Calculated properties

hydroxylated monoclinic HfO2(-111) surface (2.3 terminal OH/nm², 2.3 bridging OH/nm²), Hf atom (in C2H6HfN; bonded to N, and to 4 O of the surface) of the adsorbed product of the step O-H* + (O)2Hf(NMe2)2* → (O)3Hf(NMe2)* + HNMe2 (earlier: Hf(NMe2)4 binds at O-H and loses NMe2 as HNMe2, then the grafted group loses NMe2 as HNMe2 to another O-H), adsorbed at a surface density of 0.76 × 10¹⁴ per cm²
functional: r²SCAN ΔSCF on r²SCAN+rVV10 geometries
remark: not checked against measurements; the product may have lower forms; less sure for a transition metal in a compound
core-level Hf 4f7/2 binding-energy shift (relative to Hf bonded to 4 N in gaseous Hf(NMe2)4): 0.03 eV
initial-state part of the Hf 4f7/2 shift (relative to Hf bonded to 4 N in gaseous Hf(NMe2)4): 0.72 eV
final-state (screening) part of the Hf 4f7/2 shift (relative to Hf bonded to 4 N in gaseous Hf(NMe2)4): -0.69 eV

amorphous SiO2 bearing 4.1 silicon-bound CH3 groups per square nanometer, Hf atom (bonded to 4 F, and to 2 O of the surface) of intact adsorbed HfF4, adsorbed at a surface density of 0.69 × 10¹⁴ per cm²
functional: HSE06 ΔSCF on r²SCAN+rVV10 geometries
remark: not checked against measurements; one small patch, and a learned potential made the glass; less sure for a transition metal in a compound
core-level Hf 4f7/2 binding-energy shift (relative to Hf bonded to 4 F in gaseous HfF4): -2.86 eV